At the sX-LDA level, Pt2HfS2Se4 (space group P3m1, no. 156) ((0001) plane strained biaxially by -0.8%) shows a calculated min. direct gap of 1.204 eV.

At the LDA level, BaRh3Zn2 (space group P6/mmm) (-3.6% biaxial strain in the (0001) plane, other dimensions held) shows a calculated VBM–CBM gap of 0.0 eV.

According to HSE06, V5Nb (space group Cmmm, no. 65) has a calculated VBM–CBM gap of 0.0 eV.

According to r²SCAN, Li2Ni9Fe (space group P4/mmm, no. 123) has a mean atomic volume of 11 Å3/atom.